Computed values

## Pt3TeSe3S2 (Cm)
HSE06+D3(BJ) results
remark: doubtful: it includes the strain energy of another functional's geometry
Pt3TeS5–Pt3TeSe5 mixing energy (Cm endmembers as reference): 12.85 meV/atom

## Pt3TeSe2S3 (Cm, #8)
TM results
remark: doubtful: it includes the strain energy of another functional's geometry
Pt3TeS5–Pt3TeSe5 mixing energy (Cm endmembers as reference): -0.785 meV/atom